DFT results

With r2SCAN meta-GGA, we obtain for BiAu5Sr6 (space group Cmmm) a mean Bader basin volume (Sr) of 19.9 Å³, a mean Bader basin volume (Au) of 36.8 Å³ and a mean Bader basin volume (Bi) of 44.8 Å³.
With r2SCAN meta-GGA, we obtain for Cu4Pd5Mg (space group P4/mmm) a field gradient Vzz (Mg) of 0.04 ×10²¹ V/m².